| Compound | Space group | Functional | Bulk modulus [GPa] |
|---|---|---|---|
| Al3Ru8Ge4Si3 | P4mm, #99 | r2SCAN meta-GGA | 212 |
| Ir3Zr3SiP2 | P-62m, #189 | r2SCAN meta-GGA | 229 |
| Ac3GeS2 | Pmma | r2SCAN meta-GGA | 64 |
| Ga3Ba8 | P-1, #2 | GGA-PBEsol | 16 |
| Ga5Co2Sr | Immm, #71 | r2SCAN meta-GGA | 64 |
| Cd14GeTe16 | P-42m, #111 | r²SCAN+rVV10 | 39 |
| Pd2Cu | P-3m1 | r2SCAN meta-GGA | 177 |
| Pb2Rh2Mg | P-3m1, #164 | r2SCAN meta-GGA | 99 |
| Heusler Cu2ZrAl | Fm-3m | r2SCAN meta-GGA | 141 |
| Zn3Al2Sn3As8 | I-43m | r²SCAN+rVV10 | 66 |
| Sn2Ni5Co | Amm2, #38 | r2SCAN meta-GGA | 175 |
| WHf2C3 | P63/mmc, #194 | r2SCAN meta-GGA | 295 |
| Y2(AsO4)(PO4) | I-4m2 | r2SCAN meta-GGA | 143 |
| TiZr2Hf4RbN8 | R-3m, #166 | r2SCAN meta-GGA | 203 |
| copper(II) nitrate | Cmc21, #36 | r²SCAN+U | 21 |
| V3Ta4Ti6NaNS25 | P3, #143 | r2SCAN meta-GGA | 20 |
| ordered AlGe0.5Si0.5SbO6 | Cmm2, #35 | r²SCAN+rVV10 | 249 |
| Zr3Ni | I-42m | r2SCAN meta-GGA | 109 |
| CuSc2LiRb4P4 | I222, #23 | r²SCAN+rVV10 | 32 |
| Pt2SbTe | P-6m2, #187 | r2SCAN meta-GGA | 132 |
| SnPtGe | R-3m, #166 | r2SCAN meta-GGA | 77 |
| Sr4ON2 | P2/m, #10 | r2SCAN meta-GGA | 50 |
| YBi6Te5 | P-3m1 | r²SCAN+D4 | 33 |
| Ir3LaB | Cm, #8 | r2SCAN meta-GGA | 217 |
| PtPdS2 | P42/m, #84 | r²SCAN+rVV10 | 149 |
| ordered Zr0.5Ti0.5Co2 | F-43m, #216 | r2SCAN meta-GGA | 170 |
| Zr11ScN16 | C2/m, #12 | r2SCAN meta-GGA | 185 |
| Rh3SbTe2 | Cmcm, #63 | r²SCAN+rVV10 | 142 |
| Hf2N2Te | P-3m1, #164 | r2SCAN meta-GGA | 150 |
| InZr4N | P2/m, #10 | r2SCAN meta-GGA | 122 |
| Nb7C6 | R-3m, #166 | r2SCAN meta-GGA | 285 |
| Ba2Zn(BO3)2 | C2/m | r2SCAN meta-GGA | 85 |